Simulation summary

HSE06 with spin-orbit coupling gives HgAlSbTe [Pmm2] a Rashba contribution to the spin texture at the valence band edge (HSE06) of 79 %. HSE06 with spin-orbit coupling predicts that PbAl9P9Te2S36 [P1] has a Rashba contribution to the spin texture at the valence band edge (HSE06) of 9 %. HSE06 with spin-orbit coupling predicts that alpha-BiB3O6 [C2] has a Rashba contribution to the spin texture at the valence band edge (HSE06) of 26 %. HSE06 with spin-orbit coupling predicts that Pb2BiAsF4 [P3m1] has a Rashba contribution to the spin texture at the valence band edge (HSE06) of 100 %.